{"compound": "bare (110)-oriented molybdenum surface", "system": "surface Mo atom (bonded to H and 10 Mo, and to C of the adsorbate; level with the adsorbate-free surface's top heavy atom) beside intact adsorbed CH2, coverage 0.89 per nm²", "method": "r²SCAN on r²SCAN+rVV10 geometries", "Bader charge of Mo (ground state) [e]": 0.20, "Bader charge of Mo (with the core hole, counting its charge) [e]": -0.24}